First-principles data

[HSE] orthorhombic In5GaP4Sb2 (space group Pmm2), biaxially strained by +1.6% in the (010) plane, cell otherwise fixed: calculated E_g (direct) = 0.312 eV